Computed values

wurtzite BeO in P63mc, Li on Be's site, in its lowest form at each charge by HSEsol (remark: not checked against measurements) -> relaxation volume in charge state 0 5.3 Å³, slope of the defect formation energy versus biaxial strain in the (001) plane (tensile positive) for charge state 0 -185 meV/%, formation energy change per unit tensile strain under [100] uniaxial stress, defect charge 0 -69 meV/%
gaseous Ga(allyl), name: (allyl)gallium by ωB97X-D3(BJ) -> shortest Ga–C bond length (central atom to ligand) 2.195 Å, longest Ga(center)–C(ligand) distance 2.515 Å
MgO in Fm-3m, interstitial O, charge -1, spin 1/2, about D3d symmetry, nucleus: Mg with 6 O at 2.11 to 2.17 Å, 2.63 Å from the atom with the most spin, mean of 2 alike by HSE06 (remark: this charge is never the stable one) -> e²qQ/h for ²⁵Mg 2.47 MHz, electric field gradient asymmetry parameter 0.00, N↑ − N↓ in the atom's Voronoi cell 0.003 electrons
AlCpI2 adsorbed on Al-terminated Al3Ta(110) by r2SCAN+rVV10//rev-vdW-DF2 (remark: the same calculation in rev-vdW-DF2 missed its lab check on binding energies) -> harmonic Gibbs free energy of adsorption at 10 Pa and 200 °C -1.17 eV, harmonic Gibbs free energy of adsorption at 10 Pa and 300 °C -0.89 eV, harmonic Gibbs free energy of adsorption at 10 Pa and 400 °C -0.60 eV